Computed values

r²SCAN+U gives CeZnB5O10 (space group P21/c) a magnetic moment at the Ce site of 0.94 μB.

r²SCAN shifted to the HSE06 gap gives Sm2SCl4 (space group C2/c) a zero-frequency electronic refractive index of 2.06, an ion-clamped dielectric constant of 4.23, a refractive index at 589 nm of 2.11, a double refraction at long wavelengths of 0.061, a refractive-index anisotropy at 589 nm of 0.071 and a Vd of 26.